Simulation summary

tetragonal Au1 Mn2 Rh1 Sb2 [P-4m2, no. 115] / SevenNet-l3i5 (machine-learned potential) (remark: doubtful: the cell and its end members may not have kept one structure) / energy of mixing from MnRhSb and MnAuSb in the F-43m structure -38.76 meV/atom
monoclinic Ge1 Si1 Ti1 [Pm, no. 6] / DFT-PBEsol (remark: doubtful: the average over energy may be far from the value at the Fermi level itself, and can even change the other way) / density of states within about 0.4 eV of the Fermi level 0.318 states/eV per atom
(010) orthorhombic Ca1 Ga1 Ir1 Sn1 surface [Cmc21, no. 36], 10.5 Å film / SCAN+rVV10 (remark: doubtful) / density of states within about 0.2 eV of the Fermi level 0.506 states/eV per atom
(001) orthorhombic C2 U1 W1 surface [Pnma, no. 62], 16.5 Å film / DFT-HSE06 / work function 5.05 eV
Mg2HfTiN4 [P2/m] / MACE-MPA-0 (machine-learned potential) / volume 10.6 Å³ per atom
(110) tetragonal Pt5 Ti4 Zn1 surface [P4/mmm, no. 123], 7.9 Å film / r2SCAN+SOC / work function 4.32 eV
Zr2VSe6 [R-3] / rev-vdW-DF2 / net magnetic moment 0.13 μB per atom
(001) tetragonal Hg1 P2 surface [P43212, no. 96], 19.6 Å film / DFT-r2SCAN / electron affinity 3.43 eV
monoclinic Fe1 Mn3 Ni3 Pt1 [Pm, no. 6] / DFT-r2SCAN (remark: doubtful: it includes the strain energy of another functional's geometry) / formation energy -0.13 eV per atom
hexagonal Al5 W1 [P6322, no. 182] / MS-B86bl / density of states within about 0.4 eV of the Fermi level 0.193 states/eV per atom
La2Ag2O5 [C2/m] / DFT-r2SCAN / lattice constant a 13.18 Å / lattice constant b 4.251 Å / lattice constant c 5.229 Å / density 6.960 g/cm³ / mean distance to the nearest neighbour 2.158 Å / β of the conventional cell 110.8 °
monoclinic Li1 O8 W2 Y1 [P2/c, no. 13], W_Y⁰, 48-atom cell / DFT-PBEsol (remark: doubtful: differences from other cells or methods may come from unequal k-meshes, smearings or other settings) / largest spin moment on one atom 1.083 μB
cubic As3 Mg4 [I-43d, no. 220], Va_Mg⁰, 56-atom cell, Mg-rich / PET-MAD-S 1.6 (machine-learned potential) / formation energy 2.32 eV
rhombohedral C5 Ti8 [R-3m, no. 166], Rh_Ti (3-fold site), 1 in 16 / r2SCAN+SOC / density of states within about 0.4 eV of the Fermi level 0.506 states/eV per atom
monoclinic Ca1 Ge8 Mg3 O20 [Pm, no. 6] / DFT-PBEsol (remark: doubtful) / hole mass (harmonic mean over directions) 2.573 m_e
monoclinic As4 Ca1 Hf1 Y2 [P2/m, no. 10], Bi_Ca, 1 in 4 / DFT-HSE06 / density of states within about 0.4 eV of the Fermi level 0.105 states/eV per atom
orthorhombic Al2 As1 Sb1 [Cmmm, no. 65] / DFT-PBEsol / shear modulus (Hill average) 20.55 GPa / Young's modulus (Hill average) 54.97 GPa / Poisson's ratio (Hill average) 0.337 / Vickers hardness (empirical estimate) 3.103 GPa / longitudinal speed of sound in a polycrystal 4.678 km/s / transverse speed of sound in a polycrystal 2.318 km/s
hexagonal Pd6 Si4 Zr1 [P-6m2, no. 187], Zn_Pd (4-fold site), 1 in 18 / DFT-r2SCAN / lattice constant a 7.132 Å / lattice constant c 3.736 Å / mean distance from the doped site to its 4 nearest neighbours 2.489 Å / change in volume per atom -0.007 %
Pt2AgCuAl4 [Pmm2], Cd substituting for Al (site 4 of 4), 1 in 16 / DFT-r2SCAN / lattice constant a 3.875 Å / lattice constant b 3.878 Å / lattice constant c 7.956 Å / mean distance from the doped site to its 12 nearest neighbours 2.805 Å / change in volume per atom 1.211 %
orthorhombic Al3 Ga1 Pd2 Pt2 Zr4 [Imm2, no. 44] / PET-OMAD-S (machine-learned potential) / shear modulus (Hill average) 46.52 GPa / Young's modulus (Hill average) 125.0 GPa / highest zone-centre vibration of the computed cell 330.2 cm⁻¹ / energy of mixing from Zr2PtPdGa2 and Zr2PtPdAl2 in the P-6m2 structure 1.116 meV/atom / Poisson's ratio (Hill average) 0.343 / longitudinal speed of sound in a polycrystal 4.598 km/s
GeSi5 [P21/m], (010) surface, 7.7 Å film, hydrogen-capped / HSE03 / calculated band gap 1.68 eV
monoclinic Bi1 O4 Y1 [P2/c, no. 13] / DFT-r2SCAN / formation energy -2.21 eV per atom
Ca2Pd3Al4Ge [P-4m2] / DFT-PBEsol / density of states within about 0.4 eV of the Fermi level 0.453 states/eV per atom
(11-20) hexagonal Co1 Ir1 Ru2 surface [P-6m2, no. 187], 5.3 Å film / DFT-PBEsol / surface energy 3.49 J/m²
monoclinic Al6 Ti1 [C2/m, no. 12], Va_Al⁰ (next to 10 Al and 2 Ti), 56-atom cell, Ti-rich / DFT-r2SCAN / formation energy 1.26 eV
Pd20Te7 [R-3], Bi substituting for Pd (site 3 of 4), 1 in 20 / HSEsol / density of states within about 0.4 eV of the Fermi level 0.332 states/eV per atom
rhombohedral C3 Nb3 Ti1 [R3m, no. 160], N_i⁰, 28-atom cell, from the pure elements / rev-vdW-DF2 (remark: doubtful: it includes the strain energy of another functional's geometry) / formation energy -3.31 eV
triclinic Al8 Co3 Cu3 [P-1, no. 2], Cu_Al⁰ (site 1 of 4), 28-atom cell, from the pure elements / DFT-r2SCAN / formation energy 1.28 eV
trigonal Pd1 Pt1 Se1 Te3 [P3m1, no. 156], two-dimensional (2D) nanosheet, 2 layers / rVV10 (remark: doubtful) / work function 5.47 eV
trigonal S5 Se1 Sn3 [P31m, no. 157] / SevenNet-l3i5+D3(BJ) (machine-learned potential) / elastic constant C44 9.08 GPa / Poisson's ratio (Hill average) 0.267
(101) tetragonal Cl4 Cu2 Zn1 surface [I-42m, no. 121], 9.5 Å film / DFT-HSE06 / calculated band gap 3.53 eV
trigonal Cu1 Ga1 Te2 [P3m1, no. 156] / DFT-PBEsol / volume 26.9 Å³ per atom